* SrCaAuP (F-43m, no. 216): r²SCAN E_form -1.02 eV per atom
* Hf3TiAl2C2 (P3m1): r2SCAN+SOC volume 15.9 Å^3/atom
* Ge5HfN8 (R-3m, no. 166): B3PW91 computed min. direct gap 2.598 eV
* NaInGeF6 (P312, no. 149): PBEsol lowest zone-centre optic mode frequency (negative when imaginary) 42.66 cm^-1, orientationally averaged electronic relative permittivity εr,∞ 2.418, polarization-averaged long-wavelength refractive index 1.555, birefringence (ne − no) 0.026